DFT results

Task: estimate the rev-vdW-DF2 result for the reaction CH3CH2I* → CH3CHI* + H* on Ir(111) precovered with 1.9 (EtCp) per nm² (1.61 nm² cell) (remark: a reactant or product has no intact minimum).
Answer: breaking C-H bond distance at the TS 1.27 Å, magnitude of the imaginary frequency at the transition state in the rigid-slab approximation 352 cm^-1, q_ads(TS), net Bader charge 0.12 e and ZPVE correction to the forward barrier height -0.12 eV